DFT results

Q: What does LDA give for half-Heusler TiNiSi?
A: The formation energy is -0.85 eV atom⁻¹.

Task: estimate the GGA-PBEsol result for Cd$_2$SnSiN$_4$ (I$\bar{4}$, no. 82).
Answer: formation energy -0.24 eV atom⁻¹